Computed values

OFR2 gives SrCa2Ga (P4/mmm) a volume of 34.6 Å³ per atom.

DFT-r2SCAN gives YRuP (P-62m) a resistivity from phonons at 300 K (in the basal plane) of 258.5 μΩ cm, an electron-phonon coupling constant λ of 0.389 and an electrons' mean free path at 300 K of 6.227 nm.

DFT-PBEsol gives AuAlF6 (R-3) (on the lattice of CuAlF6) (remark: doubtful: a missing or small moment may come from starting with too little spin, or none) a lowest optical phonon at the zone centre (negative if imaginary) of -193.7 cm⁻¹.

DFT-HSE06 predicts that In4Al3P6Sb (Cm) (+4.5% shear strain between [001] and [010]) has a calculated band gap of 1.71 eV.